First-principles data

Within r2SCAN, rhombohedral Sr2MgAl in R3m is found to have an electronic DOS in a window of about ±0.2 eV centered on the Fermi energy of 0.839 states/eV per atom, an average electron speed at the Fermi level of 3.625 10⁵ m/s, a free-carrier plasma energy averaged over all directions of 3.200 eV, an intraband plasma frequency ω_p (E ∥ ab) of 2.839 eV, a Drude ħω_p (c-axis component) of 3.820 eV and an orientationally averaged ρλ figure of merit of 20.61 10⁻¹⁶ Ω m². Within HSE06, monoclinic TaReMoP3 in Cm is found to have an electronic DOS in a window of about ±0.2 eV centered on the Fermi energy of 0.328 states/eV per atom. tetragonal TaAgNiCu in I-4m2 (on the lattice of TaRhNiCu) was studied in WC, where its electronic DOS in a window of about ±0.2 eV centered on the Fermi energy equals 1.005 states/eV per atom, its average electron speed at the Fermi level equals 1.891 10⁵ m/s and its maximum local spin moment equals 0.000 Bohr magnetons. tetragonal SrCaSi4 in I-4m2 was studied in HSE06, where its electronic DOS in a window of about ±0.2 eV centered on the Fermi energy equals 0.246 states/eV per atom. Within r²SCAN+rVV10, Nb2RuCo in P4/mmm is found to have an electronic DOS in a window of about ±0.2 eV centered on the Fermi energy of 1.159 states/eV per atom and an average electron speed at the Fermi level of 4.198 10⁵ m/s. hexagonal Nb4AlC2P in P-6m2 was studied in optB88-vdW, where its electronic DOS in a window of about ±0.2 eV centered on the Fermi energy equals 0.395 states/eV per atom. YbCd2Sb2 in P-3m1 was studied in LDA, where its electronic DOS in a window of about ±0.2 eV centered on the Fermi energy equals 1.516 states/eV per atom. Ti4AsSiN2 in P-6m2 (on the lattice of Ti4AuSiN2) was studied in HSE12s+SOC, where its electronic DOS in a window of about ±0.2 eV centered on the Fermi energy equals 0.439 states/eV per atom. Within r2SCAN, tetragonal TiNbAu in P4/nmm (at 4 GPa) is found to have an electronic DOS in a window of about ±0.2 eV centered on the Fermi energy of 0.853 states/eV per atom. trigonal BaSrPt2As2 in P-3m1 was studied in r²SCAN+SOC, where its electronic DOS in a window of about ±0.2 eV centered on the Fermi energy equals 0.675 states/eV per atom. hexagonal lanthanum disilicide in P63mc was studied in SOGGA, where its electronic DOS in a window of about ±0.2 eV centered on the Fermi energy equals 0.543 states/eV per atom. BaAu2Bi2 in P21/m was studied in r2SCAN, where its electronic DOS in a window of about ±0.2 eV centered on the Fermi energy equals 0.333 states/eV per atom. rhombohedral SrNiCu2 in R3m was studied in r2SCAN, where its electronic DOS in a window of about ±0.2 eV centered on the Fermi energy equals 0.454 states/eV per atom and its average electron speed at the Fermi level equals 5.495 10⁵ m/s. Within AM05, rhombohedral VRuCoSi3 in R3m is found to have an electronic DOS in a window of about ±0.2 eV centered on the Fermi energy of 0.669 states/eV per atom. Pt2CuAl in P4/mmm was studied in r²SCAN+rVV10, where its electronic DOS in a window of about ±0.2 eV centered on the Fermi energy equals 0.182 states/eV per atom, its average electron speed at the Fermi level equals 6.594 10⁵ m/s, its free-carrier plasma energy averaged over all directions equals 4.359 eV, its intraband plasma frequency ω_p (E ∥ ab) equals 3.843 eV, its Drude ħω_p (c-axis component) equals 5.241 eV and its orientationally averaged ρλ figure of merit equals 20.11 10⁻¹⁶ Ω m². trigonal W4CuAl3 in P3m1 was studied in HSE06, where its electronic DOS in a window of about ±0.2 eV centered on the Fermi energy equals 0.454 states/eV per atom. Within rVV10, monoclinic Pt3TeS2Se3 in Cm (-1% uniaxial strain along [010]) is found to have an electronic DOS in a window of about ±0.2 eV centered on the Fermi energy of 0.211 states/eV per atom, an E_strain of 0.690 meV per atom and a tension-positive uniaxial stress of -1.090 GPa. Within HSE03, trigonal NiCo2Ge2 in P3m1 is found to have an electronic DOS in a window of about ±0.2 eV centered on the Fermi energy of 0.336 states/eV per atom, a shear modulus (VRH average) of 76.12 GPa, a polycrystalline Young's modulus (Hill) of 201.3 GPa, a stiffness matrix element C11 of 316.9 GPa, a stiffness matrix element C12 of 184.0 GPa and a stiffness matrix element C13 of 78.89 GPa. monoclinic MoIn in P21/m was studied in LDA, where its electronic DOS in a window of about ±0.2 eV centered on the Fermi energy equals 0.655 states/eV per atom and its average electron speed at the Fermi level equals 4.547 10⁵ m/s. Within HSE06+D3(BJ), rhombohedral zirconium ditelluride in R-3m (at 1.5 GPa) is found to have an electronic DOS in a window of about ±0.2 eV centered on the Fermi energy of 0.223 states/eV per atom and an average electron speed at the Fermi level of 6.586 10⁵ m/s. Within PBEsol, tetragonal NiRhAl2 in P4/mmm is found to have an electronic DOS in a window of about ±0.2 eV centered on the Fermi energy of 0.548 states/eV per atom and an average electron speed at the Fermi level of 4.774 10⁵ m/s. tetragonal CuIn2 in P4/nmm was studied in HSE06 (remark: doubtful), where its electronic DOS in a window of about ±0.2 eV centered on the Fermi energy equals 0.307 states/eV per atom. Within r2SCAN, η-Hf3N2 is found to have an electronic DOS in a window of about ±0.2 eV centered on the Fermi energy of 0.255 states/eV per atom. rhombohedral In3Al2N3P2 in R3m (on the lattice of Ga3Al2N3P2) was studied in r²SCAN+SOC, where its electronic DOS in a window of about ±0.2 eV centered on the Fermi energy equals 0.073 states/eV per atom.